Simulation summary

AFQMC on cohesion (with the RPA's size correction) gives ZnLiNaS₂ in P3m1, no. 156 a cohesive energy by AFQMC of 3.32 eV per atom and a share of the cohesive energy that comes from correlation of 33 %. AFQMC on cohesion (with the RPA's size correction) predicts that ZnHgTeS in R3m, no. 160 has a cohesive energy by AFQMC of 2.27 eV per atom and a share of the cohesive energy that comes from correlation of 51 %. AFQMC on cohesion (with the RPA's size correction) predicts that BeMgSe₂ in I4̄2d, no. 122 has a cohesive energy by AFQMC of 3.80 eV per atom and a share of the cohesive energy that comes from correlation of 29 %. Experimentally, CuGaTe2 (I-42d) has a cohesive energy of 3.239 eV per atom (heat of atomization). AFQMC on cohesion (with the RPA's size correction) predicts that chalcopyrite CuGaTe2 in I-42d has a cohesive energy by AFQMC of 3.21 eV per atom and a share of the cohesive energy that comes from correlation of 52.3 %.